Computed values

DFT-r2SCAN run on YZrSbO6 [Pca21], no spin finished: average volume per atom = 12.6 Å³/atom
a learned potential, quasi-harmonic to first order, on a structure that the potential relaxed and DFT didn't run on LiZnScN2 [P3m1] finished: αc (300 K, MLIP) = 9.9 ×10⁻⁶ K⁻¹
r2SCAN+rVV10 run on InTaF8 [R-3m] finished: ΔHf = -3.09 eV atom⁻¹
DFT-r2SCAN run on La5Ni2As [#123] finished: ΔHf = -0.47 eV atom⁻¹
DFT-r2SCAN run on Mo9Si [P-4m2], no spin finished: average volume per atom = 15.4 Å³/atom
r2SCAN, harmonic run on Pt2CuGa [#139] finished: min. optical phonon freq. at Γ (DFT-r2SCAN, neg. if imag.) = 87 cm^-1, r2SCAN frequency of the highest-lying Γ phonon before the LO-TO correction = 210 cm^-1, DFT (r2SCAN) frequency of the lowest-lying period-doubling lattice mode (imaginary taken as negative) = -4 cm^-1, r²SCAN maximum phonon frequency ω_max = 223 cm^-1
DFT-r2SCAN run on Ni5N [#87] finished: net spin moment = 0.00 Bohr magnetons per atom
r2SCAN+U run on CuCo3O4 [#12] finished: crystal density = 6.50 g/cc, energy relative to competing phases = 56 meV atom⁻¹
DFT-r2SCAN run on Mo3Ni2Si3 [#63] finished: bulk modulus B0 = 240 GPa
DFT-r2SCAN run on Sr4ZnN3 [C2/m], no spin finished: crystal density = 4.17 g/cc, atomisation energy per atom = 3.57 eV atom⁻¹, density of states at the Fermi level = 0.12 per eV per atom
DFT-r2SCAN run on Rh2GeS5 [#2] finished: crystal density = 4.98 g/cc, energy relative to competing phases = 42 meV atom⁻¹, atomisation energy per atom = 4.19 eV atom⁻¹
r2SCAN+rVV10 run on 2H-tantalum(IV) selenide, no spin finished: crystal density = 8.38 g/cc, atomisation energy per atom = 5.51 eV atom⁻¹, density of states at the Fermi level = 0.856 per eV per atom [measured: TaSe2 (2H, P63/mmc): density = 8.66 g/cm³]